| Crystal | Symmetry | System | Method | Remark | ⁹¹Zr dipolar hyperfine term T (A∥ = a_iso + 2T) [MHz] |
|---|---|---|---|---|---|
| monoclinic ZrO2 | P21/c | Sc substitutional on Zr neighboring a Nb substitutional on Zr, charge +1, spin 1/2, about C1 symmetry, nucleus: Zr with 7 O at 2.06 to 2.26 Å, 2.26 Å from the atom with the most spin | HSE06 | a lower, rearranged state exists; the isotropic part lacks core polarization | 0.44 |